Calculated properties

When the reaction Si-H* + ZrI4 → Si-ZrI3* + HI (ligand exchange on a hydrogen-ended surface) on H-saturated Si(100)-2×1 (two H per dimer, one on each Si) (simulation box cross-sectional area: 1.18 nm2) is calculated with transition-state theory on HSE06-D3(BJ)//r2SCAN+rVV10 (remark: not checked against measurements), the log10 of the gas-surface reaction rate per available site (s⁻¹) at a reactant partial pressure of 1 Torr and 100 °C is -9.0, the log10 of the gas-surface reaction rate per available site (s⁻¹) at a reactant partial pressure of 1 Torr and 200 °C is -7.2, the log10 of the gas-surface reaction rate per available site (s⁻¹) at a reactant partial pressure of 1 Torr and 300 °C is -5.9, the log10 of the gas-surface reaction rate per available site (s⁻¹) at a reactant partial pressure of 1 Torr and 400 °C is -5.0, the log10(k/s⁻¹) from the adsorbed state at 100 °C is -6.5 and the log10(k/s⁻¹) from the adsorbed state at 200 °C is -2.5.
When the reaction Si2Cl6(g) → Si2Cl5* + Cl* (dissociative adsorption; the two halves go to facing atoms of two dimer rows) at whichever two nearby dimer atoms give the lowest path (bare Ge and bare Ge) on clean Ge(001)-2×1 (2.56 nm² cell) is calculated with transition-state theory on r2SCAN+rVV10 (remark: this method missed its lab check on barriers), the log10 of the rate in s⁻¹ per unoccupied site for gas-phase reactant at 1 Torr crossing the barrier at 300 °C is 3.5, the log10 of the rate in s⁻¹ per unoccupied site for gas-phase reactant at 1 Torr crossing the barrier at 400 °C is 3.0, the log10 of the rate in s⁻¹ per unoccupied site for gas-phase reactant at 1 Torr crossing the barrier at 500 °C is 2.6, the common logarithm of the rate constant in s⁻¹ for going from the path's initial state over the barrier at 300 °C is 11.2, the common logarithm of the rate constant in s⁻¹ for going from the path's initial state over the barrier at 400 °C is 11.4 and the common logarithm of the rate constant in s⁻¹ for going from the path's initial state over the barrier at 500 °C is 11.5.
We ran transition-state theory on HSE06-D3(BJ)//r2SCAN+rVV10 with a CCSD(T) cluster correction on the reaction O-SiH(NMe2)(OH)* + H2O → O-SiH(OH)2* + HNMe2 (co-reactant's ligand exchange; following O-H* + SiH(NMe2)3 → O-SiH(NMe2)2* + HNMe2 and then O-SiH(NMe2)2* + H2O → O-SiH(NMe2)(OH)* + HNMe2; the grafted Si is bonded to one O of the surface) on α-cristobalite SiO2(101) with 4.9 single silanols per nm² (1.63 nm² cell) (remark: r2SCAN+rVV10 missed its lab check on barriers; a higher saddle may lie on the way) and found that its log10 of the gas-surface reaction rate per available site (s⁻¹) at a reactant partial pressure of 1 Torr and 100 °C is -0.8, its log10 of the gas-surface reaction rate per available site (s⁻¹) at a reactant partial pressure of 1 Torr and 200 °C is -0.3, its log10 of the gas-surface reaction rate per available site (s⁻¹) at a reactant partial pressure of 1 Torr and 300 °C is 0.0, its log10 of the gas-surface reaction rate per available site (s⁻¹) at a reactant partial pressure of 1 Torr and 400 °C is 0.2, its log10(k/s⁻¹) from the adsorbed state at 100 °C is -0.4 and its log10(k/s⁻¹) from the adsorbed state at 200 °C is 2.3.
When the reaction SiH4(g) → SiH3* + H* (dissociative adsorption; SiH3 goes to the Ga atom and H to the Sb atom) at two bonded surface atoms (bare Ga and bare Sb) on adsorbate-free GaSb(110) (slab model with a 1.58 nm² lateral cell) is calculated with transition-state theory on ωB97M-V//r2SCAN+rVV10 (remark: r2SCAN+rVV10 missed its lab check on barriers), the log10 of the rate in s⁻¹ per unoccupied site for gas-phase reactant at 1 Torr crossing the barrier at 400 °C is -4.7, the log10 of the rate in s⁻¹ per unoccupied site for gas-phase reactant at 1 Torr crossing the barrier at 550 °C is -3.1, the log10 of the rate in s⁻¹ per unoccupied site for gas-phase reactant at 1 Torr crossing the barrier at 700 °C is -2.0, the log10(k/s⁻¹) from the adsorbed state at 400 °C is 1.8, the log10(k/s⁻¹) from the adsorbed state at 550 °C is 3.7 and the log10(k/s⁻¹) from the adsorbed state at 700 °C is 5.0.